Task: estimate the DFT-PBE result for a (101̄0)-oriented Sc₂VN₃ surface (P3̄m1, trigonal) (8.0 Å film).
Answer: work function Φ 2.96 eV

Q: What does revTPSS give for the (100) surface of BaZnOS (Cmcm) (5.9 Å film)?
A: The electron affinity is 2.33 eV.

Task: estimate the DFT (LDA) result for a nanosheet of ZrSeTe (P3m1, trigonal) (2 layers).
Answer: work function Φ 5.15 eV

Task: estimate the PET-OMat-S (machine-learned potential) result for the point defect Ga_C in SiCO₄ (C222₁, orthorhombic) (1 in 4).
Answer: substitution energy -0.46 eV

Q: What does DFT-PBEsol give for the point defect Cl_S in MnS (R3̄m, rhombohedral) (1 in 14)?
A: The a-axis lattice constant is 3.563 Å, the c lattice constant is 8.688 Å, the average distance from the dopant site to its 6 nearest neighbors is 2.737 Å and the volume change per atom is -0.329 %.

Q: What does DFT (LDA) give for a (100)-oriented LaLuO₃ surface (Pnma, orthorhombic) (8.8 Å film)?
A: The mean nearest-neighbour (NN) spacing is 2.158 Å, the separation of the film's two opposite outermost atomic planes is 7.497 Å and the shortest interatomic distance is 2.047 Å.

Q: What does PET-MAD-S 1.6 (machine-learned potential) give for a neutral Ta-on-Si antisite (next to 3 Mo, 5 Si and 2 Ta) in TaWMoSi6 (Cm) (27-atom cell, from the pure elements)?
A: The defect formation energy is 1.67 eV.

Task: estimate the DFT-r2SCAN result for the point defect Ge_As in ThCr2Si2-type BaRu₂As₂ (I4/mmm, tetragonal) (1 in 10) (remark: doubtful: it includes the strain energy of another functional's geometry).
Answer: substitution energy 0.76 eV

Q: What does revPBE give for a (010)-oriented Na₂LiN₃O₆ surface (Imm2, orthorhombic) (5.1 Å film)?
A: The electron affinity is 2.41 eV.

Task: estimate the DFT-PBEsol result for a (010)-oriented ordered W₀.₅Mo₀.₅ surface (Pmm2, orthorhombic) (6.7 Å film).
Answer: density of states N(E) averaged over approximately EF ± 0.2 eV 0.862 states/eV per atom

Q: What does DFT-PBE give for a (100)-oriented ZrPtSi₂ surface (Pmn2₁, orthorhombic) (6.1 Å film)?
A: The work function Φ is 4.27 eV.

Q: What does DFT-PBE give for the point defect Al_Ga⁰ in ordered Ga₀.₅Al₀.₅P (P4̄m2, tetragonal) (32-atom cell, from the pure elements)?
A: The defect formation energy is -0.41 eV.

Q: What does WC give for a (001)-oriented LiCoAs surface (P4/nmm, tetragonal) (12.3 Å film)?
A: The density of states N(E) averaged over approximately EF ± 0.2 eV is 0.792 states/eV per atom.

Q: What does DFT-PBEsol give for Sb substituting for Ge in MoAlGe (P3212) (1 in 9)?
A: The a-axis lattice constant is 4.824 Å, the c lattice constant is 6.707 Å, the average distance from the dopant site to its 10 nearest neighbors is 2.778 Å and the volume change per atom is 1.650 %.

Q: What does DFT-r2SCAN give for the point defect Pt_Au in beta-Ti₃Au (Pm3̄n, cubic) (1 in 8)?
A: The density of states N(E) averaged over approximately EF ± 0.4 eV is 1.028 states/eV per atom.

Q: What does DFT-r2SCAN give for Mo substituting for Ru in LiBa3Ru2O9 (P63/mmc) (1 in 4) (remark: not the ground state; doubtful: it includes the strain energy of another functional's geometry)?
A: The substitution energy is -4.98 eV.

Task: estimate the DFT (LDA) result for a (001)-oriented rock-salt InN surface (11.8 Å film) (remark: doubtful).
Answer: density of states N(E) averaged over approximately EF ± 0.2 eV 0.111 states/eV per atom

Q: What does PBE0@PBE give for the (0001) surface of α-Ga2O3 (R-3c) (4.5 Å film)?
A: The calculated smallest valence-to-conduction band gap at the same k-point is 4.695 eV.
As measured, bulk Ga2O3 (α (corundum), R-3c) has a smallest direct gap of 5.3 eV.

Q: What does DFT-PBEsol give for a (010)-oriented HfTiNbN₃ surface (Imm2, orthorhombic) (4.4 Å film)?
A: The specific surface energy is 1.57 J/m2.

Q: What does DFT-PBE give for the point defect V_P⁰ (next to 3 Al and 1 Ga) in Ga₂AlP₃ (P3m1, trigonal) (24-atom cell)?
A: The mean outward relaxation of the nearest neighbours around the defect is -0.134 Å and the largest host-atom relaxation distance is 0.441 Å.

Q: What does DFT-PBE give for Hf₄AlN₃ (P6₃/mmc, hexagonal)?
A: The density of states N(E) averaged over approximately EF ± 0.4 eV is 0.217 states/eV per atom.

Q: What does PW91 give for hexagonal NiSe?
A: The enthalpy of formation is -0.17 eV atom⁻¹.
Experimentally, NiSe (phase not stated) has a formation enthalpy of -14.1 kcal/mol (298 K).

Task: estimate the PBE+D3(BJ) result for As substituting for Te (next to 1 Bi and 2 Sb) in BiSbTe3 (Cm) (5.56% As).
Answer: a-axis lattice constant 15.66 Å, b 4.300 Å, c lattice constant 9.225 Å, average distance from the dopant site to its 3 nearest neighbors 2.770 Å and volume change per atom -2.219 %

Q: What does MACE-MPA-0 (machine-learned potential) give for a (112̄0)-oriented InAl₂P₂As surface (P3m1, trigonal) (6.0 Å film)?
A: The specific surface energy is 0.65 J/m2.